Calculated properties

1. orthorhombic LaSnBi (150) surface (Cmcm): r2SCAN+rVV10 WF 3.87 eV
2. monoclinic NH4HCO2 (Pc): r2SCAN+rVV10 mass density 1.39 g/cm³, energy above the convex hull of competing phases 56 meV atom⁻¹, cohesive energy Ec 4.07 eV/atom